Task: estimate the r²SCAN+rVV10 result for the reaction Si3H8(g) → SiH(SiH3)2* + H* (dissociative adsorption) at neighbouring atoms of two dimers in one row (bare Si and bare Si) on clean Si(001)-2×1 (2.36 nm² cell) (remark: not checked against measurements; a state with two lone dangling bonds may have a lower, spin-polarized form).
Answer: E$_{rxn}$ (product vs. separated reactants) -2.59 eV

Q: What does ωB97M-V//ωB97X-D3(BJ) give for the breakup of the free negative ion RuO$_2$Br⁻ into RuOBr and O⁻ fragments (remark: not checked against measurements; unsure, as CCSD(T) disagrees; a ground state's spin is unsure)?
A: The dissociation energy (T = 0 K) is 6.67 eV.

Q: What does HSE06 hybrid DFT give for a Ge dangling bond (backed by three Si) with added H near the interface of SiO2 on relaxed Si0.75Ge0.25(001) (0.6 Å into the Si0.75Ge0.25 from interface 2) (remark: one site in one model; a lower structure may be missing; this method missed its lab check)?
A: The H binding energy at fixed charge state q = 0 (free-atom reference, positive = bound) is 3.28 eV, the binding energy (BE) relative to gas-phase atomic H (E$_F$ − E$_{VBM}$ = 0 in Si$_{0.75}$Ge$_{0.25}$, positive means bound) is 3.28 eV, the energy released on binding a free H atom with the Fermi level in the middle of the Si$_{0.75}$Ge$_{0.25}$ band gap is 3.10 eV and the H removal energy referenced to the free atom at E$_F$ = E$_v$ + E$_g$ of Si$_{0.75}$Ge$_{0.25}$ (positive if bound) is 2.59 eV.

Q: What does r2SCAN meta-GGA give for W on Hf's site in HfZrO4 (Pc) (net spin 2 μB at charge 0 and 3 μB at charge -1) (remark: from an extrapolated curve; such values missed their lab check)?
A: The Franck–Condon energy E$_{FC}$ in final charge state -1, from the ground-state geometry of initial charge state 0 is 1.08 eV and the Huang–Rhys factor for lattice relaxation after the charge-state change 0 → -1, evaluated in charge state -1 is 45.